Compound	System	Functional	Activation entropy at 298 K and 1 bar (from separated reactants, singlet path) [J/(mol K)]	Zero-point contribution to the activation enthalpy (from separated reactants, singlet path) [kJ/mol]
gas-phase oxidative addition Ru(Me-amd)2(CO) + H2O → RuH(Me-amd)2(OH)(CO)	Me-amd: N,N'-dimethylacetamidinate	ωB97X-D3(BJ)	-172.7	3.2
the gas-phase ligand exchange Ti(N(CH3)2)4 + SiH2Cl2 → Ti(N(CH3)2)3Cl + SiH2ClN(CH3)2	-	ωB97X-D3(BJ)	-225.2	17.6
gas-phase proton-transfer reaction TaI5 + CH3OH → Ta(CH3O)I4 + HI	-	ωB97X-D3(BJ)	-158.4	-11.9
the gas-phase ligand exchange In(CH3)3 + SiH2Cl2 → InH(CH3)2 + SiHCl2CH3	-	ωB97X-D3(BJ)	-195.7	8.5